DFT results

Calculations on the reaction Ru(dmpd)* + H2 → RuH(dmpd)* + H* (with that H on an atom that held the fragment) on amorphous HfO2 with 6.7 OH·nm⁻² following the surface reaction O-H* + Ru(dmpd)2 → O-Ru(dmpd)* + Hdmpd (1.19 nm² cell, gas at 10 Pa) with transition-state theory on rev-vdW-DF2//r2SCAN+rVV10 (remark: not checked against measurements; one patch of a glass that a learned potential made; the precursor's own reaction is doubtful; the product can fall back, so it assumes a further step that takes 1 s; the product is barely a minimum) yield a log10 of the net turnover frequency in s⁻¹ at 150 °C, neglecting competing reactions of -18.8, a log10 of the net turnover frequency in s⁻¹ at 250 °C, neglecting competing reactions of -17.2, a log10 of the net turnover frequency in s⁻¹ at 350 °C, neglecting competing reactions of -16.2 and a log10 of the net turnover frequency in s⁻¹ at 450 °C, neglecting competing reactions of -15.5.

With transition-state theory on r2SCAN+rVV10, we obtain for the reaction O-H* + TiI4 → O-TiI3* + HI at a full inhibitor layer of (dimethylamino)trimethylsilane (bound by SiMe3(NMe2) + H* → SiC3H9* + C2H7N; 0.7 per nm²) on methylated a-SiO2 (SiOCH model) with 2.8 Si-CH3 and 1.4 OH per nm² (1.45 nm² cell, gas at 10 Pa) (remark: not checked against measurements; one patch of a glass that a learned potential made; the slab may have a lower form; with estimated vibrations) a log10 of the net turnover frequency in s⁻¹ at 250 °C, neglecting competing reactions of -4.8, a log10 of the net turnover frequency in s⁻¹ at 400 °C, neglecting competing reactions of -3.8 and a log10 of the net turnover frequency in s⁻¹ at 550 °C, neglecting competing reactions of -3.2.